Calculated properties

[DFT-r2SCAN] Mg2ZnSe2S [Cmc21, orthorhombic]: bulk over shear modulus = 2.69, longitudinal sound speed = 4.94 km/s, transverse sound speed = 2.46 km/s, mean sound speed = 2.76 km/s, Debye temperature = 286 K, minimum lattice thermal conductivity = 0.66 W/(m K)
[DFT-r2SCAN] RbNaO [P4/nmm, tetragonal]: bulk over shear modulus = 2.26, longitudinal sound speed = 4.06 km/s, transverse sound speed = 2.14 km/s, mean sound speed = 2.40 km/s, Debye temperature = 273 K, minimum lattice thermal conductivity = 0.68 W/(m K)